Simulation summary

With r2SCAN meta-GGA, we obtain for Cu₉Mn₃Ce₂P₇ (P6̄) a mass density of 6.68 g/cm3, an E_hull (compound itself excluded from the hull) of 10 meV per atom, an energy of cohesion of 4.21 eV per atom and a density of states at the Fermi level of 0.10 per eV per atom.
With r2SCAN meta-GGA, we obtain for Ta₃C (R3̄m) a mass density of 15.30 g/cm3, an E_hull (compound itself excluded from the hull) of 98 meV per atom, an energy of cohesion of 8.30 eV per atom and a density of states at the Fermi level of 0.44 per eV per atom.
With r2SCAN meta-GGA, we obtain for Ir₈Co (I4/mmm) a mass density of 21.18 g/cm3, an E_hull (compound itself excluded from the hull) of 25 meV per atom, an energy of cohesion of 6.83 eV per atom and a density of states at the Fermi level of 0.93 per eV per atom.
Calculations on AlFe₂Tm (P6₃/mmc) with r2SCAN meta-GGA yield a mass density of 8.02 g/cm3, an E_hull (compound itself excluded from the hull) of 25 meV per atom and a density of states at the Fermi level of 0.79 per eV per atom.
With r²SCAN+rVV10, we obtain for Al₂Cu₂Se₃S (C2) a mass density of 4.56 g/cm3, an E_hull (compound itself excluded from the hull) of 4 meV per atom and an energy of cohesion of 4.15 eV per atom.
Calculations on Ni₄CuLa₅Sr₅O₂₀ (P1) with r2SCAN meta-GGA yield a mass density of 6.41 g/cm3, an E_hull (compound itself excluded from the hull) of -1 meV per atom, an energy of cohesion of 5.71 eV per atom and a density of states at the Fermi level of 0.03 per eV per atom.
Calculations on Fe₂Zr₄N (Fd3̄m) with r2SCAN meta-GGA yield a mass density of 7.08 g/cm3, an E_hull (compound itself excluded from the hull) of 55 meV per atom, an energy of cohesion of 5.89 eV per atom and a density of states at the Fermi level of 0.72 per eV per atom.
Calculations on AuMgLaP₂ (P3m1) with r2SCAN meta-GGA yield a mass density of 6.44 g/cm3, an E_hull (compound itself excluded from the hull) of -13 meV per atom and an energy of cohesion of 4.24 eV per atom.
With r2SCAN meta-GGA, we obtain for TlLaLi (P6̄m2) a mass density of 7.17 g/cm3, an E_hull (compound itself excluded from the hull) of 10 meV per atom, an energy of cohesion of 2.93 eV per atom and a density of states at the Fermi level of 0.50 per eV per atom.
With r2SCAN meta-GGA, we obtain for MgNi6Ga6 (Immm) a mass density of 7.78 g/cm3, an E_hull (compound itself excluded from the hull) of 37 meV per atom, an energy of cohesion of 3.95 eV per atom and a density of states at the Fermi level of 0.47 per eV per atom.
With r²SCAN+rVV10, we obtain for Sb3Te2 (R-3m) a mass density of 6.60 g/cm3, an E_hull (compound itself excluded from the hull) of 36 meV per atom, an energy of cohesion of 2.73 eV per atom and a density of states at the Fermi level of 0.54 per eV per atom.
Calculations on Fe₂Ba₃O₆ (I4/mmm) with r²SCAN+U yield a mass density of 5.98 g/cm3 and an E_hull (compound itself excluded from the hull) of -14 meV per atom.
Calculations on DyNaSe₂ (R3̄m) with r²SCAN+rVV10 yield a mass density of 5.70 g/cm3 and an E_hull (compound itself excluded from the hull) of -150 meV per atom.
Calculations on Cu₄TmGe₂ (P4₂/mnm) with r2SCAN meta-GGA yield a mass density of 9.12 g/cm3, an E_hull (compound itself excluded from the hull) of 21 meV per atom and a density of states at the Fermi level of 0.37 per eV per atom.
With r²SCAN+rVV10, we obtain for PtBiS (P2₁3) a mass density of 11.43 g/cm3, an E_hull (compound itself excluded from the hull) of 42 meV per atom, an energy of cohesion of 4.25 eV per atom and a density of states at the Fermi level of 0.47 per eV per atom.
With r²SCAN+U, we obtain for 2H-CrCuO₂ a mass density of 5.60 g/cm3 and an E_hull (compound itself excluded from the hull) of -59 meV per atom.